Within PBEsol, Sn_4/NH-TiN(111) (full NH layer on the next N sites) (lowest total energy among the structures sampled, no cluster-surface reaction) (remark: the same calculation in r2SCAN+rVV10 missed its lab check; includes a change of depth between the clusters; an idealized termination) is found to have an energy to split into adsorbed clusters of 2 and 2 atoms of 0.60 eV.

4-atom Mn nucleus on an Al(111) substrate (lowest total energy among the structures sampled, no cluster-surface reaction) was studied in RPBE (remark: the same calculation in r2SCAN+rVV10 missed its lab check; rests on an intact structure that is metastable against reacting with the surface), where its energy to split into adsorbed clusters of 2 and 2 atoms equals 0.99 eV.